Compound & Symmetry & Theory & Mass-specific heat of formation −ΔH$_f$/m from the RPA [kJ/g] \\
\hline
ScCa$_4$AsS$_4$ & No. 139 & derived from the RPA on formation and cohesion (on r2SCAN's orbitals) & 5.211 \\